{"formula": "Si-N bond breaking in silicon nitride (modeled by the cluster Si(NH2)3-NH2) by an aqueous HF/HOAc etchant", "case": "3 further explicit waters, etchant at 1 mol/L, its parts already together, associative path", "xc": "ωB97M-V/SMD//B3LYP-D4", "remark": "this method missed its lab check", "product complex (PC) electronic energy relative to infinitely separated reactants [kJ/mol]": -198.8}
{"formula": "amorphous In-Zn oxide (In:Zn = 1:1)", "case": "Zn atom (bonded to 5 O; 3.98 Å from the defect) at interstitial H (charge -1; as H on metal; nearest metals Zn at 1.8 Å, In at 1.9 Å, Zn at 2.0 Å, Zn at 3.0 Å and In at 3.1 Å)", "xc": "LAK on r2SCAN geometries", "remark": "such values missed their lab check; a learned potential made the glass; it may ionize in a larger cell; usually not the lowest form at this charge; the sign means little, as η is near 1", "C_Q(⁶⁷Zn) [MHz]": -15.8}
{"formula": "decomposition of surface-bound AlHI2 to surface-bound AlHI and iodine adatom on Mo(110)", "xc": "harmonic transition-state theory on RPBE//rev-vdW-DF2", "remark": "an adsorbate has partly split", "log₁₀(k_−1/s⁻¹), reverse step, per site with θ = 1 for each reacting adsorbate, T = 300 °C": 9.8}
{"formula": "amorphous InGaZnO4", "case": "O atom (bonded to 2 Ga and 1 Zn; 2.78 Å from the defect) at an O vacancy (charge +2; the missing O was bonded to 1 Ga and 2 Zn; nearest metals Zn at 2.0 Å, Zn at 2.0 Å, Ga at 2.6 Å, Ga at 2.9 Å and In at 3.7 Å)", "xc": "DFT (r2SCAN)", "remark": "such values missed their lab check; a learned potential made the glass; includes a lasting rearrangement of the glass", "¹⁷O quadrupolar coupling constant C_Q [MHz]": 4.53, "asymmetry parameter of the nuclear quadrupole interaction": 0.79}
{"formula": "bare Ru(0001)", "case": "surface Ru atom (bonded to 9 Ru, and to O and C of the adsorbate; level with the adsorbate-free surface's top heavy atom; one of 3 alike) beside intact adsorbed tricarbonyl(1,3-cyclohexadiene)ruthenium, coverage 0.99 per nm²", "xc": "r2SCAN+rVV10", "remark": "at best metastable, as a reacted form is lower", "minimum bond distance r_min(Ru–Ru) [Å]": 2.55, "largest bonded Ru–Ru distance [Å]": 2.77, "Ru(surface)-O(adsorbate) bond distance [Å]": 2.13, "Ru(surface)-C(adsorbate) bond distance [Å]": 2.13}
{"formula": "amorphous Si3N4 with 4.3 NH2 and 4.3 NH per nm²", "case": "reaction N-H* + Ru(tmm)(CO)3 → N-Ru(CO)3(tmm·H)* (Ru(tmm)(CO)3 = tricarbonyl(trimethylenemethane)ruthenium) at a full inhibitor layer of butyltrihydroxysilane (bound by Si(nBu)(OH)3 + NH2* → SiC4H11O3* + NH3; 3.4 per nm²), less one molecule per cell,, 1.16 nm² cell, gas at 10 Pa", "xc": "transition-state theory on r2SCAN+rVV10", "remark": "not checked against measurements; its edge-sharing tetrahedra may be unusually reactive; one patch of a glass that a learned potential made; the reference layer relaxed to a lower form; the slab has a lower form; with estimated vibrations", "log10 of the first-order pre-exponential factor for reaction of the adsorbed species in s⁻¹ at 250 °C": 13.2, "log10[k(250 °C)/s⁻¹] for the adsorbed precursor state reacting": -5.5}
{"formula": "Si–Ge hydrolysis (cluster: SiH3-GeH3, model for: SiGe, reagent and solvent: water)", "case": "3 further explicit waters, in pure water, direct path with no adduct", "xc": "LC-ωPBE-D3(BJ)/SMD//B3LYP-D4", "remark": "this method missed its lab check; ωB97M-V's barriers for Ge and SiGe are far above those from measured etch rates", "Gibbs free energy barrier at 25 °C (largest rise from the reactants or any preceding minimum) [kJ/mol]": 117.9, "lg(k/s⁻¹) per bond from Eyring theory in pure H2O at 25 °C": -7.9}
{"formula": "ionization equilibrium [Cu(NO3)(H2O)5]⁺ ⇌ H⁺ + [Cu(NO3)(OH)(H2O)3] + H2O in aqueous media", "case": "ligand, in any protonation state: nitrate", "xc": "r2SCAN-D4/SMD//B3LYP-D4 with no outer waters and a literature proton hydration energy", "remark": "the same calculation in ωB97M-V/SMD missed its lab check; the method's mean absolute error on like measurements is 4.0 log units", "negative base-10 logarithm of the acid dissociation constant at 25 °C": 4.5}